Simulation summary

- Sn$_{2}$PtS$_{2}$Se$_{4}$ (Cm, #8), phosphorus-on-sulfur substitution (P$_\text{S}$) (next to 2 Pt and 1 Sn), 1 in every 6 substituted: PET-MAD-S 1.6 (machine-learned potential) (remark: doubtful: it includes the strain energy of another functional's geometry) substitution energy 1.52 eV
- Nb$_{2}$AsP (Imm2, #44), silicon-on-phosphorus substitution (Si$_\text{P}$), 1 in every 9 substituted: DFT (PBE) (remark: doubtful) substitution energy 1.42 eV
- C (I4$_{1}$/amd, #141), substitutional phosphorus atom (P$_\text{C}$), -1% biaxial strain in the (001) plane, 1/32 doping: PET-OMat-S (machine-learned potential) substitution energy 3.29 eV
- SiGe5C6 (P31m), N substituting for C (site 2 of 3), 1 in 18: AM05 (remark: doubtful: it includes the strain energy of another functional's geometry) substitution energy 0.59 eV
- WMoSe$_{3}$Te (P3m1, #156), chromium-on-molybdenum substitution (Cr$_\text{Mo}$), 1 in every 4 substituted: SevenNet-0 (machine-learned potential) (remark: doubtful: it includes the strain energy of another functional's geometry) substitution energy 0.82 eV
- Si2GeSn (P3m1), Sb substituting for Sn (site 2 of 2), 1 in 8: DFT (PBEsol) (remark: doubtful: it includes the strain energy of another functional's geometry) substitution energy 0.49 eV
- Sn$_{2}$SiGe$_{3}$ (P3m1, #156), phosphorus-on-germanium substitution (P$_\text{Ge}$) (next to 1 Si and 3 Sn), 1 in every 12 substituted: PET-MAD-S 1.6 (machine-learned potential) substitution energy -0.07 eV
- MgZnCl$_{4}$ (P$\bar{4}$m2, #115), lithium-on-magnesium substitution (Li$_\text{Mg}$), 1 in every 4 substituted: r²SCAN+D3(BJ) substitution energy 3.20 eV
- InGaAs2 (P3m1), Si substituting for As (next to 1 Ga and 3 In), 1 in 18: WC (remark: doubtful: it includes the strain energy of another functional's geometry) substitution energy 1.37 eV
- TiMoS$_{4}$ (P$\bar{6}$m2, #187), arsenic-on-sulfur substitution (As$_\text{S}$) (next to 3 Mo), 1 in every 16 substituted: DFT-LDA (remark: doubtful: it includes the strain energy of another functional's geometry) substitution energy 1.93 eV
- V$_{5}$S$_{4}$ (I4/m, #87), selenium-on-sulfur substitution (Se$_\text{S}$), 1 in every 12 substituted: DFT (PBEsol) substitution energy 0.84 eV
- CdInAlO$_{4}$ (R3m, #160), silicon-on-aluminum substitution (Si$_\text{Al}$), 1 in every 4 substituted: DFT (PBE) substitution energy 1.40 eV
- Co3NiFe4 (Im-3m), Mn substituting for Ni, 1 in 4: DFT (PBE) substitution energy 0.10 eV
- Mg$_{3}$ZnN (R$\bar{3}$m, #166), indium-on-zinc substitution (In$_\text{Zn}$), 1 in every 7 substituted: PET-OMat-S (machine-learned potential) substitution energy -0.04 eV
- Na$_{4}$CaCS (P$\bar{6}$m2, #187), phosphorus-on-sulfur substitution (P$_\text{S}$), 1 in every 4 substituted: DFT (PBEsol) substitution energy 2.52 eV
- Ge3Si4 (Imm2), B substituting for Si (site 6 of 8), 1 in 16: DFT (PBEsol) substitution energy 0.85 eV